Computed values

r2SCAN+rVV10 gives NbP₂S₆ (P1) a Nb 4d electron count per atom (filled states) of 3.8, a centroid of the occupied Nb 4d PDOS (E_VBM = 0) of -3.36 eV, a P 3p electron count per atom (filled states) of 2.9, a S 3p electron count per atom (filled states) of 4.4 and a centroid of the occupied S 3p PDOS (E_VBM = 0) of -3.36 eV.
r2SCAN+rVV10 gives KAuS2 (P4/mbm) a formation energy per atom of -0.7 eV per atom.
r2SCAN+rVV10 predicts that Cs2PuO2Br4 (P21/c) has a volume of 33 Å3/atom.
HSE06 predicts that actinium copper uranium sulfide (Ac₂CuUS₆) (C2/m) has a calculated energy gap of 1.8 eV.